Computed values

[r²SCAN+rVV10] La6AuSe5 [C2/m]: formation energy per atom = -2.03 eV/atom
[r²SCAN] Sr2Ir3Ga9 [C2/c]: formation energy per atom = -0.58 eV/atom